First-principles data

Ni4Te3SO4 (space group I4mm) by OFR2 (remark: doubtful: it includes the strain energy of another functional's geometry) → energy of mixing ΔE_mix (reference states: NiTeO and NiSO, both in space group P4/nmm) -14.00 meV atom⁻¹